Hg3Mg3Se8Zn2 in Cmm2
functional: PET-OMat-S (machine-learned potential)
E_form: -0.7 eV per atom

O5TaV in P21/m
functional: vdW-DF-cx
E_form: -2.7 eV per atom

HfTiN2 in P-3m1
functional: r2SCAN meta-GGA
E_form: -1.9 eV per atom

CdHg2S8Zn5 in Pm
functional: DFT-LDA
E_form: -0.7 eV per atom